DFT results

crystal; symmetry; system; functional; remark; result; measured
TlHfS2Cl; P2_1/m, no. 11; -; revTPSS; doubtful; directionally averaged hole effective mass (harmonic mean) 1.080 m₀; -
ZnVO3; Cmcm, no. 63; -; DFT-PBEsol; -; ΔHf -2.0 eV/atom; -
ZrMn2B2; I4/mmm, no. 139; -; SevenNet-0 (machine-learned potential); -; "Hill shear modulus 81.25 GPa; VRH Young's modulus 221.8 GPa; c11 331.3 GPa; c12 278.4 GPa; c13 199.5 GPa; c33 450.2 GPa"; -
Pb2MoO5; I4mm, no. 107; -; DFT-r2SCAN; -; "onset of the high-absorption region (α ≥ 10/μm) 2.724 eV; optical reflectance for 589 nm light 18.55 %; RI at 589 nm 2.513; Im(ñ) at 589 nm 0.000; RI at 193 nm 2.150; Im(ñ) at 193 nm 1.047"; Pb2MoO5 (C2/m): refractive index 2.226 (mean index)
Na2Li2CaBi2; R-3m; Sn substituting for Bi, 1 in 8; DFT (LDA); doubtful: it includes the strain energy of another functional's geometry; substitution energy E_sub 1.1 eV; -
In2GaAs2Sb; I-4m2; (100) surface, 10.7 Å film; HSEsol; -; calculated direct band gap 0.929 eV; -
Cs2NaYCl6; Fm-3m, no. 225; sulfur incorporated on the chlorine sublattice (SCl), 1-in-24 replacement; DFT-HSE06; -; "calculated maximum gap around the Fermi energy 3.477 eV; calculated occupied-unoccupied gap 1.877 eV; net μ_spin per cell 1 Bohr magnetons; max. atomic spin moment ms 0.512 Bohr magnetons"; -
Ti5In4; -; (110) thin film, ~7 Å thick, outermost In replaced by Sn; DFT-PBEsol; -; DOS near EF (about ±0.2 eV) 1.194 states/eV per atom; -